the gas-phase reaction Al(CH3)Br2 → AlBr + CH3Br by r2SCAN+rVV10//PBE0-D3(BJ) (remark: the same calculation in ωB97M-V missed its lab check on main-group barriers) => enthalpy barrier at 298 K for one step 395.2 kJ/mol
the gas-phase protolysis Pt(CH3)3Cp + CH3OH → Pt(CH3O)(CH3)2Cp + CH4 by PBE0-D3(BJ)//ωB97X-D3(BJ) (remark: the same calculation in ωB97M-V missed its lab check on activation energies) => singlet TS enthalpy relative to isolated reactants (T = 298 K) 167.7 kJ/mol
the gas-phase reaction Ni(dmamp)2 + H2O → Ni(OH)(dmamp) + Hdmamp, dmamp: 1-dimethylamino-2-methyl-2-propoxo by r2SCAN-D4//PBE0-D3(BJ) (remark: not checked against measurements; the saddle lies below the separated products; a ground state's spin is unsure; the program warned about an electronic state; the products need a change of spin; the barrier from the reactants' complex may be much higher) => single-step enthalpy barrier at 298 K from separated reactants 35.0 kJ/mol
the gas-phase reaction Zr(OMe)3(OEt) → ZrH(OMe)3 + MeCHO by CCSD(T)//ωB97M-V (remark: not checked against measurements; the saddle lies below the separated products) => one-step enthalpic barrier at 298 K 204.7 kJ/mol
gas-phase reaction GaEt3 → GaHEt2 + C2H4 by ωB97M-V//PBE0-D3(BJ) (remark: this method missed its lab check) => one-step enthalpic barrier at 298 K 141.6 kJ/mol, one-step free-energy barrier, ΔG‡, at T = 298 K and p = 1 bar 148 kJ/mol, one-step free-energy barrier, ΔG‡, at T = 500 K and p = 1 bar 150 kJ/mol, one-step free-energy barrier, ΔG‡, at T = 700 K and p = 1 bar 151 kJ/mol
gas-phase abstraction pathway from RhH(CO)4 + H to Rh(CO)4 + H2 by PW6B95-D3(BJ)//ωB97X-D3(BJ) (remark: the same calculation in ωB97M-V missed its lab check on activation energies) => activation enthalpy at 298 K relative to the separated reactants on the doublet surface -2.7 kJ/mol
gas-phase reaction InMe2(NEt2) → InHMe2 + EtN=CHMe by CCSD(T)//PBE0-D3(BJ) (remark: not checked against measurements) => one-step enthalpic barrier at 298 K 124.1 kJ/mol
the gas-phase reaction SiMe3Cl + HF → SiMe2FCl + CH4 by r2SCAN-D4//PBE0-D3(BJ) (remark: not checked against measurements; the barrier from the reactants' complex may be much higher) => single-step enthalpy barrier at 298 K from separated reactants 116.7 kJ/mol
gas-phase reaction SnCl3(NEtMe) → SnCl3(NHMe) + C2H4 by ωB97M(2)//PBE0-D3(BJ) (remark: not checked against measurements) => one-step enthalpic barrier at 298 K 283.9 kJ/mol
gas-phase reaction SiI(CH3)3 → Si(CH2)(CH3)2 + HI by rev-vdW-DF2//ωB97M-V (remark: the same calculation in ωB97M-V missed its lab check on main-group barriers; the saddle lies below the separated products) => enthalpy barrier at 298 K for one step 254.3 kJ/mol
exchange reaction SiH(CH3)3(g) + SiH2Cl2(g) → SiCl(CH3)3(g) + SiH3Cl(g) by PBE0-D3(BJ)//ωB97X-D3(BJ) (remark: not checked against measurements) => singlet TS enthalpy relative to isolated reactants (T = 298 K) 130.5 kJ/mol
the gas-phase reaction GeCl3(OiPr) → GeHCl3 + Me2CO by ωB97M(2)//PBE0-D3(BJ) (remark: not checked against measurements) => one-step enthalpic barrier at 298 K 255.5 kJ/mol
vapor-phase conversion of Al(CH3)2Cl and CH3 into Al(CH2)(CH3)Cl and CH4 by an abstraction mechanism by CCSD(T)//ωB97X-D3(BJ) (remark: the same calculation in ωB97M-V missed its lab check on activation energies) => activation enthalpy at 298 K relative to the separated reactants on the doublet surface 47.7 kJ/mol
the gas-phase ligand exchange SiF4 + Al(C2H5)3 → SiF3CH2CH3 + Al(C2H5)2F by PBE0-D3(BJ)//ωB97X-D3(BJ) (remark: not checked against measurements) => singlet TS enthalpy relative to isolated reactants (T = 298 K) 25.8 kJ/mol
gas-phase reaction MoOCl4 + Si(NH2)(OSiH3)3 → MoO(NH2)Cl3 + SiCl(OSiH3)3, second reactant: a molecular model of an amino group on oxide; surface modeled: silicon oxynitride by ωB97M-V//ωB97X-D3(BJ) (remark: not checked against measurements) => singlet TS enthalpy relative to isolated reactants (T = 298 K) 10.8 kJ/mol
the gas-phase reaction BMe2(iPr) → BHMe2 + propene by ωB97M-V//PBE0-D3(BJ) (remark: this method missed its lab check) => one-step enthalpic barrier at 298 K 135.2 kJ/mol, one-step free-energy barrier, ΔG‡, at T = 298 K and p = 1 bar 143 kJ/mol, one-step free-energy barrier, ΔG‡, at T = 500 K and p = 1 bar 147 kJ/mol, one-step free-energy barrier, ΔG‡, at T = 700 K and p = 1 bar 152 kJ/mol